First-principles data

Formula; Symmetry; Functional; Remark; Ti2V3Cu–Ta2V3Cu mixing energy (R-3m endmembers as reference) [meV per atom]
TaTi3V6Cu2; R3m; SG4; doubtful: it includes the strain energy of another functional's geometry; 2.949